DFT results

| Compound | Symmetry | System | Functional | Remark | Result |
|---|---|---|---|---|---|
| low-density amorphous structure of InGaZnO4 at 5.53 grams per cubic centimetre | - | O atom (bonded to 2 In, 1 Ga and 1 Zn; 2.73 Å from the defect) at interstitial H (charge +1; as a hydroxyl; nearest metals Zn at 2.4 Å, Zn at 2.4 Å, Zn at 2.4 Å, Ga at 2.4 Å and In at 2.7 Å) | HSE06 on r²SCAN geometries | such values missed their lab check; a learned potential made the glass | electric quadrupole coupling constant C_Q of the O-17 nucleus 2.70 MHz |
| [Mo(H2O)6]³⁺(aq) ⇌ [Mo(OH)(H2O)5]²⁺(aq) + H⁺(aq) | - | - | PBE0-D3(BJ)/SMD//B3LYP-D4 with no outer waters and a literature proton hydration energy | the same calculation in ωB97M-V/SMD missed its lab check; the method's mean absolute error on like measurements is 4.1 log units | dissociation constant (pKa, 25 °C) -0.6 |
| vacancy-compensated La-doped Pca2₁ Hf0.5Zr0.5O2, La on 6.25% of cation sites and vacancies on 1.56% of O sites | - | (111) film at +3% biaxial strain, one quasi-random Hf15Zr15La2O63 cell | HSE06 on r²SCAN+rVV10 geometries | not checked against measurements | calculated bandgap energy (counting any defect levels) 5.1 eV |
| ruthenium monoaluminide | Pm-3m | suspended (110)-oriented film, 2.32 nm in thickness,, 11 atomic layers, 300 K, current along [1-10] | PBEsol + non-self-consistent spin-orbit coupling on rescaled r²SCAN geometries | not checked against measurements; functionals differ widely on its moments | ballistic electrical conductance per unit transverse length 25.7 G₀/nm; ballistic conductance per unit cross-sectional area 0.859 ×10¹⁵ S/m²; (G_bal/A)/(G_bal/A)_bulk 0.643; conductivity relative to bulk at the same constant relaxation time 0.527 |
| bare ruthenium(0001) | - | reaction HfCp(NMe2)3 → Hf(C5H5)(NMe2)2* + NMe2* (HfCp(NMe2)3 = (cyclopentadienyl)tris(dimethylamido)hafnium) at a full inhibitor layer of methanesulfonic acid (bound by MeSO3H → CH3SO3* + ½ H2; 5.7 per nm²), less one molecule per cell,, 1.57 nm² cell, gas at 10 Pa | transition-state theory on rev-vdW-DF2//r²SCAN+rVV10 | not checked against measurements; a structure isn't fully relaxed; from a constrained structure, not a true saddle; the final products' energy is unknown; the inhibitors move aside, over an unknown barrier; with estimated vibrations | log10 of the net turnover frequency in s⁻¹ at 150 °C, neglecting competing reactions -48.9; log10 of the net turnover frequency in s⁻¹ at 250 °C, neglecting competing reactions -40.9; log10 of the net turnover frequency in s⁻¹ at 350 °C, neglecting competing reactions -35.4 |
| diamond cubic elemental silicon | Fd-3m | nearest-neighbor S_{Si}–Sb_{Si} pair, charge 0, C3v symmetry, atom: the defect's S, with 3 Si as neighbours | r²SCAN | a nearby empty level may soften the modes too much | highest local vibrational mode (LVM) frequency with only this atom allowed to move 271 cm⁻¹; Einstein-oscillator wavenumber ν̃_E for one atom vibrating along its second-stiffest axis in an otherwise rigid lattice 267 cm⁻¹; Einstein-oscillator wavenumber ν̃_E for one atom vibrating along its axis of smallest force constant in an otherwise rigid lattice 182 cm⁻¹; single-atom vibrational wavenumber along the stiffest direction in a 64-site cell with all other atoms frozen 260 cm⁻¹ |
| product complex of the gas-phase silylation Pt(acac)2 + SiH4 → Pt(SiH3)(acac) + Hacac | - | singlet; Hacac: acetylacetone (enol), acac: acetylacetonate | ωB97M-V//ωB97X-D3(BJ) | not checked against measurements | enthalpy relative to the separated reactants at 298 K -6.9 kJ mol⁻¹ |
| (0001) surface of β-Si3N4 with 6.0 OH and 6.0 NH groups per square nanometre | - | butanal adsorbed, 1.50 nm² cell | transition-state theory on ωB97M-V//r²SCAN+rVV10 | not checked against measurements; the slab has a lower form | Arrhenius E_des for intact molecular desorption at 250 °C 0.68 eV; lg(k_des/s⁻¹), molecular desorption, T = 150 °C 8.7; lg(k_des/s⁻¹), molecular desorption, T = 250 °C 10.2; lg(k_des/s⁻¹), molecular desorption, T = 350 °C 11.2; lg(k_des/s⁻¹), molecular desorption, T = 450 °C 12.0 |
| gaseous Ta(GeH3)Cl4⁻ | - | doublet, anion of: tetrachloro(germyl)tantalum | ωB97X-D3(BJ) | - | Ta Hirshfeld charge 0.34 e; Hirshfeld charge on the germyl ligand -0.27 e; lowest Hirshfeld (stockholder) charge at any one chlorine centre -0.31 e; most positive Hirshfeld charge on a single Cl atom -0.23 e; unpaired spin population on tantalum from Hirshfeld analysis 0.79; Hirshfeld spin population on the germyl ligand 0.03 |
| LaF3(0001) surface | - | reaction LaH* + F* + SiH4(g) → LaH2* + SiH3F(g) at a top La atom (originally bonded to 9 F), 1.33 nm² cell | RPBE//r²SCAN+rVV10 | not checked against measurements | reaction energy of ligand uptake 1.22 eV |
| ZnO (P63mc) with Al on 2.08% of the Zn sites (8.8×10²⁰ cm⁻³) | - | periodic array of neutral dopants, at the undoped r2SCAN lattice, no spin-orbit coupling | r²SCAN | not checked against measurements | rigid-band EF − E_CBM of the pure host at equal electron concentration 1.060 eV; electronic density of states at EF from the undoped band structure, rigidly filled with the same number of conduction electrons 1.7e+21 per eV per cm³ |
| Sc/Nb co-substituted Pca2₁ ZrO2 (Sc on 12.5% of cation sites, Nb on 12.5% of cation sites) | - | stress-free, one quasi-random Zr24Sc4Nb4O64 cell | r²SCAN+rVV10 | - | volume per cation site 33.36 Å3; mean anion polar displacement (fluorite reference) 0.284 angstrom |
| Al adatom on the C2/m CuAl(001) slab terminated by a plane of Al and Cu atoms | - | ideal cut, lowest-energy termination, cell with β = 125° | r²SCAN | this method missed its lab check on pure metals' adatoms | activation energy for migration along [0-10] 0.47 eV; ΔEf + ΔEm for diffusive transport along [0-10], stoichiometric crystal at 300 °C 0.92 eV; migration energy perpendicular to [0-10] 0.95 eV; diffusion activation energy Q = E_f + Em across [0-10], stoichiometric crystal at 300 °C 1.39 eV |
| gaseous GaMe(OH2) | - | name: aqua(methyl)gallium | PBE0-D3(BJ)//ωB97X-D3(BJ) | not checked against measurements; more diffuse functions might bind the anion more; the ion is at best metastable | VDE (fragmented anion, loosely held together) 0.34 eV |
| AlI3 adsorbed on (110)-oriented, Al/Ir-terminated IrAl after prior adsorption of 7.8 Cl atoms per nm² | - | 1.02 nm² cell | RPBE//rev-vdW-DF2 | the same calculation in rev-vdW-DF2 missed its lab check on clean surfaces; the layer rearranges into a higher form than its reference, and a lower one may exist; it may split as it lands; it binds differently on the clean surface | ΔE_ads relative to the clean surface (positive = weaker adsorption) 2.71 eV |
| N occupying the oxygen site in amorphous 1:2:1 In-Ga-Zn oxide | - | at an O site originally bonded to Ga at 1.82 Å, Ga at 1.85 Å, Ga at 2.09 Å, Fermi level at the conduction band minimum, against ½N2 and ½O2 | DD-PBE0 | a learned potential made the glass; not checked against measurements, and a related check on crystals missed; one site in one model; includes a lasting rearrangement of the glass | defect formation energy, q = +1 5.05 eV |